Calculated properties

- Y<sub>4</sub>As<sub>3</sub> (I-43d, no. 220): r2SCAN meta-GGA shear modulus 37 GPa, Young's modulus 94 GPa
- MgGa2Se4 (I-4): r²SCAN+rVV10 shear modulus 22 GPa, Young's modulus 55 GPa
- Y<sub>2</sub>ZrO<sub>5</sub> (Cmcm, no. 63): r2SCAN meta-GGA shear modulus 50 GPa, Young's modulus 136 GPa
- GdPdZn (P-62m, no. 189): r2SCAN meta-GGA shear modulus 29 GPa, Young's modulus 78 GPa
- Mg<sub>3</sub>Ag<sub>2</sub>Hg (P4/mmm, no. 123): r²SCAN+rVV10 shear modulus 31 GPa, Young's modulus 81 GPa
- AgAlP2S6 (C2): r²SCAN+D4 shear modulus 20 GPa, Young's modulus 49 GPa
- YMoO<sub>3</sub> (Pnma, no. 62): r2SCAN meta-GGA shear modulus 72 GPa, Young's modulus 191 GPa
- Ta<sub>2</sub>Co<sub>3</sub>Si (P6<sub>3</sub>/mmc, no. 194): r2SCAN meta-GGA shear modulus 135 GPa, Young's modulus 346 GPa
- Gd<sub>3</sub>SbO<sub>3</sub> (C2/m, no. 12): r2SCAN meta-GGA shear modulus 45 GPa, Young's modulus 118 GPa
- GaHf<sub>3</sub>N<sub>4</sub> (Pm-3m, no. 221): r²SCAN+rVV10 shear modulus 132 GPa, Young's modulus 337 GPa
- ScB<sub>12</sub> (scandium dodecaboride) (Fm-3m, no. 225): r2SCAN meta-GGA shear modulus 203 GPa, Young's modulus 467 GPa
- La7Ag8ZrO16 (Cm): r2SCAN meta-GGA shear modulus 22 GPa, Young's modulus 61 GPa
- Mn<sub>24</sub>ZrSi<sub>7</sub>O<sub>32</sub>F<sub>16</sub> (Cm, no. 8): r²SCAN+U shear modulus 39 GPa, Young's modulus 104 GPa
- Ba<sub>24</sub>Sr<sub>7</sub>PbO<sub>32</sub> (R3m, no. 160): r2SCAN meta-GGA shear modulus 32 GPa, Young's modulus 83 GPa
- CsZnTl<sub>4</sub> (Cmcm, no. 63): r2SCAN meta-GGA shear modulus 9 GPa, Young's modulus 25 GPa
- BaCaNb<sub>4</sub>N<sub>8</sub> (P-31m, no. 162): r2SCAN meta-GGA shear modulus 43 GPa, Young's modulus 113 GPa
- CaPtAl<sub>3</sub> (I4mm, no. 107): r2SCAN meta-GGA shear modulus 37 GPa, Young's modulus 97 GPa
- Li3AsO4 (Pmn21): r²SCAN+rVV10 shear modulus 41 GPa, Young's modulus 104 GPa
- Li6CdBi5 (P2/m): r²SCAN+rVV10 shear modulus 15 GPa, Young's modulus 39 GPa
- Bi<sub>7</sub>HfSb<sub>24</sub>S<sub>48</sub> (Cm, no. 8): r²SCAN+rVV10 shear modulus 18 GPa, Young's modulus 45 GPa
- YCrO<sub>4</sub>F (C2/m, no. 12): r2SCAN meta-GGA shear modulus 28 GPa, Young's modulus 75 GPa
- Co(C<sub>5</sub>H<sub>3</sub>ON<sub>4</sub>)(N<sub>3</sub>)·H<sub>2</sub>O (P2<sub>1</sub>/c, no. 14): r²SCAN+rVV10 shear modulus 12 GPa, Young's modulus 31 GPa
- KTlGeTe5 (I4/mcm): r2SCAN meta-GGA shear modulus 10 GPa, Young's modulus 26 GPa
- Ca<sub>8</sub>La<sub>8</sub>Fe<sub>8</sub>Sn<sub>7</sub>SbO<sub>48</sub> (P1, no. 1): r²SCAN+U shear modulus 77 GPa, Young's modulus 200 GPa